First-principles data

Task: estimate the rVV10 result for C16H4Cl4N4 (No. 2) (+1% biaxial strain in the (001) plane, other dimensions held).
Answer: calculated Eg^dir 1.598 eV

Q: What does HSE06+D3(BJ) give for C6N4 (No. 14) (-0.8% biaxial strain in the (010) plane)?
A: The calculated Eg^dir is 3.020 eV.

Task: estimate the TM result for Zn2Si (No. 225).
Answer: E_f 0.13 eV per atom

Task: estimate the r2SCAN meta-GGA result for TaLaBa2O6 (No. 14) (+4.5% shear strain between [001] and [010]).
Answer: avg. NN distance rNN 2.182 Å, d_min(Ta–first shell) 1.995 Å and d_max from Ta to its first coordination shell 2.018 Å